Computed values

Within DFT-PBE, WMo5C6 (Amm2) (-1.5% uniaxial strain along [001]) is found to have a density of states within about 0.4 eV of the Fermi energy of 0.209 states/eV per atom. Within DFT-PBEsol, Hg₂Sb₂Te₅ (P-3m1) (P-3m1 site ordering, fraction of unlike pairs = 43%) is found to have a density of states within about 0.4 eV of the Fermi energy of 0.430 states/eV per atom and a total energy with respect to the P-3m1 configuration with 29% unlike-atom pairs of 21.15 meV/atom. Within r2SCAN+D3(BJ), WMo2VS8 (Imm2) (+2.25% shear strain between [001] and [010]) is found to have a density of states within about 0.4 eV of the Fermi energy of 0.216 states/eV per atom, an energy relative to the unstrained structure of 0.414 meV/atom and a shear component of the stress tensor of 0.327 GPa. Within revTPSS, Nb₇HfC₂N₆ (Pmm2) (under 5 GPa) is found to have a density of states within about 0.4 eV of the Fermi energy of 0.430 states/eV per atom. Pt₅Pd₄Fe₂Mn (Pmm2) was studied in vdW-DF-C09, where its density of states within about 0.4 eV of the Fermi energy equals 0.921 states/eV per atom, its near-EF spin polarization equals -21.90 % and its largest single-site spin moment (m_max) equals 3.827 μB. Ge4SSe7 (Pm) was studied in rev-vdW-DF2, where its density of states within about 0.4 eV of the Fermi energy equals 0.322 states/eV per atom. Within DFT (LDA), Al₆Cu₄CoRu (P2/m) (under 6 GPa) is found to have a density of states within about 0.4 eV of the Fermi energy of 0.421 states/eV per atom. TaSiC₂ (Pm) (uniaxial ε_[001] = -2.25%, ε⊥ = 0) was studied in rev-vdW-DF2, where its density of states within about 0.4 eV of the Fermi energy equals 0.331 states/eV per atom. Hf₇NbSi₈ (Pmmm) was studied in DFT-PBEsol, where its density of states within about 0.4 eV of the Fermi energy equals 0.506 states/eV per atom. NiCl₂ (P4₂nm) was studied in DFT (LDA), where its density of states within about 0.4 eV of the Fermi energy equals 0.687 states/eV per atom and its largest single-site spin moment (m_max) equals 0.188 μB. In the lab, NiCl2 (CdCl2 type, R-3m) shows an ordered moment of 2.11 μB (for Ni). NiCo₂RuSi₈ (Cm) was studied in DFT-PBE, where its density of states within about 0.4 eV of the Fermi energy equals 0.354 states/eV per atom. Within DFT (r2SCAN), CrMo₆WN₈ (Pm) (ε_biax = +2% in the (001) plane, all other strains zero) is found to have a density of states within about 0.4 eV of the Fermi energy of 0.464 states/eV per atom.